Calculated properties

| Crystal | System | Method | Remark | Lower limit of the decadic logarithm of the O-covered W/SiO2 uptake rate ratio at 150 °C | Lower limit of the decadic logarithm of the O-covered W/SiO2 uptake rate ratio at 250 °C | Lower limit of the decadic logarithm of the O-covered W/SiO2 uptake rate ratio at 350 °C | Upper limit of the decimal logarithm of the uptake rate on W covered with O relative to that on SiO2 at 150 °C | Upper limit of the decimal logarithm of the uptake rate on W covered with O relative to that on SiO2 at 250 °C | Upper limit of the decimal logarithm of the uptake rate on W covered with O relative to that on SiO2 at 350 °C |
|---|---|---|---|---|---|---|---|---|---|
| W(110) bearing 0.5 ML O at threefold hollow sites, (2×1) ordered, versus amorphous SiO2 terminated by 4.1 OH per nm² | initial uptake of RuO4 with no inhibitor, p_precursor = 10 Pa | transition-state theory on r²SCAN+rVV10 (no better than guessing on published processes) | this method missed its lab check on sticking probabilities; first steps on ideal surfaces, not a film's selectivity; one patch of a glass that a learned potential made; the limits are for a further step that takes 1 s or no time; the slab has a lower form; this approach missed its lab check on selectivity; uptake on O-covered W may be too high | 11.3 | 10.0 | 9.1 | 23.4 | 22.0 | 21.1 |